Calculations on an O atom (bonded to 1 Ga and 2 Zn at 1.84 to 1.97 Å) in non-crystalline InGaZnO4 formed by cooling at 270 kelvin per picosecond (defect-free, quenched sample 2) with r2SCAN with semicore states (remark: such values missed their lab check; a learned potential made the glass; the sign means little, as η is near 1) yield a C_Q (e²qQ/h) of ¹⁷O of 3.52 MHz.